Simulation summary

crystal, space group, functional, volume [Å³/atom]
Nb₂WCo₄Cu, Pmmm, r²SCAN, 12.7
In2Al3P2As3, C2, PET-OMAD-S (machine-learned potential), 23.7
FePd₂Al₄, R-3m, PBEsol, 14.5
CdZnPbGeAs₄, I-4, PET-OMAD-S (machine-learned potential), 25.8
ScZrCu4Ga2, P-6m2, PBEsol, 14.8
PtSiS, Pca2₁, PBEsol, 16.0
Ba₃Mg₂In₇, R-3m, r²SCAN, 29.5
Ti4CO5, C2/m, r²SCAN, 10.9
BaPdSe₂, Cmcm, r²SCAN, 28.8
CoSeBr, Pmmn, r²SCAN+rVV10, 20.9
Y₂Pt₂In₃, C2/m, r²SCAN, 22.1
Na₂AgAuTe₂, P-6m2, MACE-MPA-0 (machine-learned potential), 27.6
V₂NiRh, Cmcm, PET-OMat-S (machine-learned potential), 12.9
Zr₄Ru₃PtGe₄, Pm, r²SCAN, 16.9
CuGa₂AsSe₂, Cmc2₁, PBEsol, 22.2
Zr2Nb3TaGe4, Pm, SevenNet-l3i5 (machine-learned potential), 17.9